compound, symmetry, case, theory, remark, result
VAg8, I4/mmm, -, DFT (PBEsol), -, 589 nm refractive index 1.545
Ti2NbMn3, No. 123, -, r2SCAN meta-GGA, doubtful: two programs disagree under PBEsol, 589 nm refractive index 5.080; 589 nm extinction coefficient 3.207
InB3NP3, No. 6, under 3 GPa pressure, DFT (PBEsol), doubtful, 589 nm refractive index 3.398; 589 nm extinction coefficient 1.607
V6GeSi, No. 200, under 6 GPa pressure, DFT (PBEsol), doubtful: two programs disagree under PBEsol, 589 nm refractive index 3.358; 589 nm extinction coefficient 3.440; 193 nm extinction coefficient 2.079